DFT results

ceria (CeO2) (Fm-3m), Mo on Ce's site by HSE06 (remark: this charge state isn't settled) -> Mo–O nearest-neighbour bond length for charge +3 1.78 angstrom, displacement of Mo from the lattice site in charge state +3 0.09 angstrom